Simulation summary

Crystal	System	Theory	Remark	Result
the gas-phase dissociative electron attachment e⁻ + Cu(OiPr) → Cu + OiPr⁻	-	ωB97M-V//ωB97X-D3(BJ)	not checked against measurements	thermodynamic threshold energy at 0 K 0.91 eV
amorphous HfO2 with 6.7 OH per nm²	reaction Hf(NMe2)4 → HfC8H24N4(H)* (in which the surface's O-H bond parts, with what it took from the surface in brackets; Hf(NMe2)4 = tetrakis(dimethylamido)hafnium) at a full inhibitor layer of (dimethylamino)trimethylsilane (bound by SiMe3(NMe2) + H* → SiC3H9* + C2H7N; 2.5 per nm²), 1.19 nm² cell	optB88-vdW//r²SCAN+rVV10	not checked against measurements; a product has no bond to the surface, and might desorb; one patch of a glass that a learned potential made	reaction energy with the products still adsorbed, referenced to the separated reactants -1.09 eV
reaction ZrCl₂(NH₂)(g) + e⁻ → ZrCl(NH₂)⁺(g) + Cl⁻(g) + e⁻	-	r²SCAN-D4//ωB97X-D3(BJ)	not checked against measurements	thermodynamic threshold energy at 0 K 8.39 eV
the gas-phase reaction TeMe2 + H2O → TeMe(OH) + CH4	-	r²SCAN-D4//PBE0-D3(BJ)	not checked against measurements; the barrier from the reactants' complex may be much higher	enthalpy of activation, ΔH‡, at T = 298 K for a single step, with separated reactants as the zero of enthalpy 226.7 kJ/mol